DFT results

With PET-MAD (a learned potential), we obtain for a Σ19(331) grain boundary in Cu (structure 2) with O at interstitial site 1 an average segregation energy per defect of -0.88 eV, an E$_{GB}$ of 0.59 J/m^2 and an excess volume per unit grain boundary area of 0.409 Å.
With PET-MAD (a learned potential), we obtain for the Ru(11$\bar{2}$2) GB with C_i at site 2 and C_i at site 3 an average segregation energy per defect of -0.83 eV, an E$_{GB}$ of -0.59 J/m^2 and an excess volume per unit grain boundary area of 0.380 Å.
With PET-MAD (a learned potential), we obtain for a (10$\bar{1}$5) grain boundary in ruthenium with sulfur occupying interstitial position 1 an average segregation energy per defect of -1.30 eV, an E$_{GB}$ of 1.04 J/m^2 and an excess volume per unit grain boundary area of 0.469 Å.
Calculations on the S-doped Cu Σ3(112) GB (substitution at the open site) with r²SCAN (VASP, on a learned potential's structure, cutoff ev: 450, grain ang: 15, mesh ang: 32, relaxed ang: 10) yield an average segregation energy per defect of -0.31 eV.
Calculations on a (11$\bar{2}$2) grain boundary in ruthenium with oxygen occupying interstitial position 3 with r²SCAN (VASP, on a learned potential's structure, cutoff ev: 450, mesh ang: 32, semicore: True) yield an average segregation energy per defect of -0.31 eV and an E$_{GB}$ of 0.58 J/m^2.
With r²SCAN (VASP, on a learned potential's structure, cutoff ev: 450, mesh ang: 48), we obtain for a Σ11(113) grain boundary in Cu with C in hole 1, in a 3-fold cell an average segregation energy per defect of -0.79 eV.